DFT results

Crystal	Space group	Case	Functional	net magnetic moment μ [μB/atom]
HfFe2AlSb	P4mm	on the lattice of HfFe2InSb	PBE	0.00